DFT results

r2SCAN+rVV10 run on borophosphosilicate glass with three B and two P to 14 Si (modelled as Si28B6P4O75), reaction Si-O + CH3OH → Si-OCH3 + H-O of one molecule with one Si-O bond, at one 1.63 Å bond picked for a low transition state, with the attacked Si bonded to 4 O, and the leaving O to 1 P and 1 Si at an angle of 151° to the bond (remark: this method missed its lab check on reaction energies; the glass is a bond-switching model) finished: reaction free energy ΔG (T = 25 °C, p = 1 bar for each gas) = -0.01 eV, reaction free energy ΔG (T = 400 °C, p = 1 bar for each gas) = 0.67 eV, reaction free energy ΔG (T = 900 °C, p = 1 bar for each gas) = 1.52 eV
r2SCAN+rVV10 run on amorphous La2Hf2O7, reaction La-O + HF → La-F + H-O of one molecule with one La-O bond, at one 2.4 Å bond picked as typical, with the attacked La bonded to 7 O, and the leaving O to 1 Hf and 2 La at angles of 100° and 106° to the bond (remark: this method missed its lab check on reaction energies; a learned potential made the glass; other bonds change too; the search is unsure in glasses with a metal; the molecule falls apart with no barrier; the attacked bond doesn't fully break) finished: reaction free energy ΔG (T = 25 °C, p = 1 bar for each gas) = -0.81 eV, reaction free energy ΔG (T = 400 °C, p = 1 bar for each gas) = -0.22 eV, reaction free energy ΔG (T = 900 °C, p = 1 bar for each gas) = 0.56 eV
r2SCAN+rVV10 run on amorphous SrTiO3, reaction Ti-O + H2 → Ti-H + H-O of one molecule with one Ti-O bond, at one 1.74 Å bond picked as typical, with the attacked Ti bonded to 5 O, and the leaving O to 1 Ti and 3 Sr at angles of 111°, 127° and 142° to the bond (remark: this method missed its lab check on reaction energies; a learned potential made the glass; other bonds change too; the search is unsure in glasses with a metal; reducing the cations instead may be far more favourable; the attacked bond doesn't fully break) finished: reaction free energy ΔG (T = 25 °C, p = 1 bar for each gas) = 1.26 eV, reaction free energy ΔG (T = 400 °C, p = 1 bar for each gas) = 1.76 eV, reaction free energy ΔG (T = 900 °C, p = 1 bar for each gas) = 2.43 eV
r2SCAN+rVV10 run on GeS2 glass, reaction S-S + NH3 → S-NH2 + H-S of one molecule with one S-S bond, at one 2.06 Å bond picked as typical, with the attacked S bonded to 1 S and 1 Ge, and the leaving S to 1 S and 1 Ge at an angle of 94° to the bond (remark: this method missed its lab check on reaction energies; a learned potential made the glass; includes a lasting rearrangement of the glass) finished: reaction free energy ΔG (T = 25 °C, p = 1 bar for each gas) = 1.01 eV, reaction free energy ΔG (T = 400 °C, p = 1 bar for each gas) = 1.57 eV, reaction free energy ΔG (T = 900 °C, p = 1 bar for each gas) = 2.26 eV
r2SCAN+rVV10 run on phosphosilicate glass (PSG) with P:Si = 1:8 (Si32P4O74 model), reaction Si-O + CH3OH → Si-OCH3 + H-O of one molecule with one Si-O bond, at one 1.62 Å bond picked as typical, with the attacked Si bonded to 4 O, and the leaving O to 2 Si at an angle of 131° to the bond (remark: this method missed its lab check on reaction energies; the glass is a bond-switching model) finished: reaction free energy ΔG (T = 25 °C, p = 1 bar for each gas) = 1.17 eV, reaction free energy ΔG (T = 400 °C, p = 1 bar for each gas) = 1.88 eV, reaction free energy ΔG (T = 900 °C, p = 1 bar for each gas) = 2.79 eV
r2SCAN+rVV10 run on amorphous SiBCN (hydrogen content 8 at.%, cell composition Si28B24N54C8H10), reaction Si-N + CH3OH → Si-OCH3 + H-N of one molecule with one Si-N bond, at one 1.75 Å bond picked as typical, with the attacked Si bonded to 4 N, and the leaving N to 3 Si at angles of 99° and 125° to the bond (remark: this method missed its lab check on reaction energies; the glass is a bond-switching model; other bonds change too; this glass's gap and easiest reactions may be those of defects; the attacked bond doesn't fully break) finished: reaction free energy ΔG (T = 25 °C, p = 1 bar for each gas) = 3.38 eV, reaction free energy ΔG (T = 400 °C, p = 1 bar for each gas) = 4.13 eV, reaction free energy ΔG (T = 900 °C, p = 1 bar for each gas) = 5.08 eV